Simulation summary

[RPBE at r²SCAN's lattice] wurtzite aluminum nitride in P63mc, nitrogen self-interstitial next to the hydrogen interstitial, charge -2, Cs symmetry, local vibrational mode: the 3rd highest of 4: harmonic frequency calculated in the 72-atom host supercell with one k-point = 1154 cm⁻¹
[HSE06 at r²SCAN's lattice] 4H-SiC in P63mc, Al on Si's site next to interstitial H, 4H polytype, charge 0, Cs symmetry, local vibrational mode: the highest of 4, mainly a stretch of C-H (remark: rough, as the stretch pulls hard on its neighbours): ω_harm = 2971 cm⁻¹